Within PBEsol, HgCd2Zn2S5 (space group #160) (+3% biaxial strain in the (0001) plane) is found to have a hole mass (harmonic mean over directions) of 0.245 m_e, an energy relative to the unstrained cell of 12.71 meV/atom and a mean in-plane stress, positive in tension of 2.934 GPa.
Within PBEsol, Li2TaNbO6 (space group #148) (+1.6% biaxial strain in the (0001) plane, other dimensions held) is found to have a hole mass (harmonic mean over directions) of 1.812 m_e, an energy relative to the unstrained cell of 4.504 meV/atom and a mean in-plane stress, positive in tension of 4.737 GPa.
Within r2SCAN, HfZrGe2O8 (space group #3) (+1.12% shear strain between [010] and [001]) is found to have a hole mass (harmonic mean over directions) of 1.665 m_e, an energy relative to the unstrained cell of 0.251 meV/atom and a shear stress of 0.666 GPa.
Within mBJ, Ge3Si3N8 (space group #6) (-2% biaxial strain in the (001) plane) (remark: doubtful) is found to have a hole mass (harmonic mean over directions) of 6.223 m_e.
LaBiAl2O6 (space group I-42m) was studied in PBE, where its hole mass (harmonic mean over directions) equals 1.259 m_e.
Within GFN1-xTB (tight binding), HfTi3O8 (space group #8) (-3.6% biaxial strain in the (001) plane) (remark: doubtful) is found to have a hole mass (harmonic mean over directions) of 4.331 m_e.
An atomically thin sheet of indium monoselenide was studied in PBE+D3(BJ)+SOC, where its hole mass (harmonic mean over directions) equals 4.081 m_e.
Within PBE, HfWO5 (space group Pmn21) (remark: doubtful) is found to have a hole mass (harmonic mean over directions) of 3.085 m_e.
Pb2ZrSnO6 (space group P4/mmm) was studied in PW91 (remark: doubtful), where its hole mass (harmonic mean over directions) equals 1.618 m_e.
Ta2O5 (space group Cm) (+1.5% shear strain between [100] and [010]) was studied in LDA (remark: doubtful: the differences between the cells may be largely numerical noise or rounding), where its hole mass (harmonic mean over directions) equals 2.140 m_e.
Within r2SCAN+D3(BJ), SI (space group Aea2) is found to have a hole mass (harmonic mean over directions) of 0.651 m_e.
A sheet of Sn5S9Se (+2% biaxial strain in its plane) was studied in PBEsol, where its hole mass (harmonic mean over directions) equals 0.450 m_e, its energy relative to the unstrained cell equals 8.120 meV/atom and its mean in-plane stress, positive in tension equals 1.653 N/m.